Task: estimate the r²SCAN + T-matrix and Boltzmann transport result for a substitutional hydrogen impurity at the nitrogen site in β-silicon nitride (P6₃/m) (N site at Wyckoff 2c (C_3 axis), q = 0, H relaxed off-site, 1×10²⁰ defects/cm³, orientational average) (remark: this method missed its lab check; this method makes the pure crystal's conductivity far too high; rough, as an atom is too loosely held to be harmonic).
Answer: 300 K lattice thermal conductivity with phonon MFPs boundary-limited to 20 nm 17.7 W/m·K, 300 K lattice thermal conductivity with phonon MFPs boundary-limited to 100 nm 32.5 W/m·K and 300 K lattice thermal conductivity with phonon MFPs boundary-limited to 1000 nm 50.5 W/m·K

Q: What does r²SCAN + T-matrix and Boltzmann transport give for a substitutional silver impurity at the carbon site in 4H-silicon carbide (polytype 4H, site C_h, q = +3, N_def = 1E20 cm^-3, carrier scattering excluded, direction-averaged) (remark: this method missed its lab check on dopants that give free carriers; the defect's scattering is probably a little low)?
A: The lattice thermal conductivity at 300 K with defect scattering from force-constant changes only is 181 W/m·K.